Calculated properties

According to r2SCAN, HfInF6 (Fm-3m) has an electrons per atom (filled shells, In 5s) of 1.1, a band centre from the valence band top (filled shells, In 5s) of -2.90 eV, an electrons per atom (filled shells, In 5p) of 0.4, a band centre from the valence band top (filled shells, In 5p) of -7.01 eV, an electrons per atom (filled shells, Hf 5d) of 1.4 and a band centre from the valence band top (filled shells, Hf 5d) of -6.91 eV.
According to r2SCAN, Ga4PtBa4 (P42/nmc) has an electrons per atom (filled shells, Ba 5p) of 5.9, a band centre from the Fermi level (filled shells, Ba 5p) of -14.21 eV, an electrons per atom (filled shells, Pt 5d) of 9.2, a band centre from the Fermi level (filled shells, Pt 5d) of -3.34 eV, an electrons per atom (filled shells, Ga 4s) of 1.4 and a band centre from the Fermi level (filled shells, Ga 4s) of -5.58 eV.
At the r2SCAN level, YMgSn (I4/mmm) shows an electrons per atom (filled shells, Y 4d) of 2.2, a band centre from the Fermi level (filled shells, Y 4d) of -1.73 eV, an electrons per atom (filled shells, Sn 5s) of 1.5, a band centre from the Fermi level (filled shells, Sn 5s) of -7.49 eV, an electrons per atom (filled shells, Sn 5p) of 3.6 and a band centre from the Fermi level (filled shells, Sn 5p) of -2.12 eV.
According to r2SCAN, HgB4O6F2 (P-1) has an electrons per atom (filled shells, Hg 5d) of 9.9, a band centre from the valence band top (filled shells, Hg 5d) of -4.26 eV, an electrons per atom (filled shells, B 2p) of 1.0, a band centre from the valence band top (filled shells, B 2p) of -5.17 eV, an electrons per atom (filled shells, O 2p) of 4.9 and a band centre from the valence band top (filled shells, O 2p) of -3.11 eV.
At the r2SCAN+U level, GaPuO3 (Pnma) shows an electrons per atom (filled shells, Pu 5f) of 5.2, a band centre from the valence band top (filled shells, Pu 5f) of -1.06 eV, an electrons per atom (filled shells, O 2p) of 4.9 and a band centre from the valence band top (filled shells, O 2p) of -4.45 eV.
At the r2SCAN level, Ga3Cu3Rh (P63/m) shows an electrons per atom (filled shells, Rh 4d) of 8.4, a band centre from the Fermi level (filled shells, Rh 4d) of -2.85 eV, an electrons per atom (filled shells, Cu 3d) of 9.7, a band centre from the Fermi level (filled shells, Cu 3d) of -3.43 eV, an electrons per atom (filled shells, Ga 4s) of 1.1 and a band centre from the Fermi level (filled shells, Ga 4s) of -7.29 eV.
At the r2SCAN level, Pd2Ni2Ti2ZrAs4 (Pm) shows an electrons per atom (filled shells, Zr 4d) of 3.1, a band centre from the Fermi level (filled shells, Zr 4d) of -2.99 eV, an electrons per atom (filled shells, Ti 3d) of 2.9, a band centre from the Fermi level (filled shells, Ti 3d) of -2.37 eV, an electrons per atom (filled shells, Ni 3d) of 8.9 and a band centre from the Fermi level (filled shells, Ni 3d) of -2.43 eV.
At the r2SCAN level, KIn3Cr2O14H6 (R-3m) shows an electrons per atom (filled shells, K 3p) of 6.0, a band centre from the valence band top (filled shells, K 3p) of -10.58 eV, an electrons per atom (filled shells, In 5s) of 0.5, a band centre from the valence band top (filled shells, In 5s) of -5.27 eV, an electrons per atom (filled shells, In 5p) of 0.7 and a band centre from the valence band top (filled shells, In 5p) of -3.51 eV.